First-principles data

formula	system	theory	remark	binding energy offset of the hafnium 4f7/2 photoemission peak from the substrate's own peak [eV]
bare m-HfO2(001) surface	surface Hf atom (bonded to 6 O, and to O of the adsorbate; 1.1 Å below the adsorbate-free surface's top heavy atom) beside reacted acetylacetone (enol) (split into C5H7O2 (on Hf) and H (on O)), surface coverage 0.95 nm⁻²	HSE06 ΔSCF on r²SCAN+rVV10 geometries	its lab check passed, but had no case like this; the surface is metastable, as it has a lower form; other products may be lower; less sure for a transition metal in a compound	-0.04